Computed values

- PbHfN₂ (P4/nmm): r²SCAN (remark: doubtful: two programs disagree under PBEsol) calculated band gap 0.97 eV
- KTlO (C2/m), uniaxial [100] strain of +1.6%: LDA calculated band gap 1.04 eV
- SrPbBi₂ (P4/mmm): HSE06 calculated band gap 0.00 eV
- Fe₃CoPtNi₇ (Pmmm), biaxially strained by -1% in the (001) plane: HSE12s calculated band gap 0.00 eV